* Sr2PdAgN in P4/mmm: LDA atomic volume 21.1 Å3/atom
* ZnGa₂SnN₄ in I-42m: PET-OMat-S (machine-learned potential) atomic volume 12.8 Å3/atom